Simulation summary

Task: estimate the r²SCAN result for HfTiSb (I4/mmm).
Answer: bulk elastic modulus 128 GPa

Q: What does r²SCAN give for a tetragonal lead titanate(001) slab (P4mm)?
A: The γ_surf is 0.68 J/m2.